Computed values

We ran r2SCAN meta-GGA on manganese replacing zirconium (Mn_Zr) in TiZrPb2O6 (No. 160) and found that its manganese Bader net charge at a total defect charge of +3 is 2.07 e, its manganese Bader net charge at a total defect charge of +2 is 2.06 e, its manganese Bader net charge at a total defect charge of 0 is 1.97 e, its manganese Bader net charge at a total defect charge of -1 is 1.79 e and its manganese Bader net charge at a total defect charge of -2 is 1.53 e.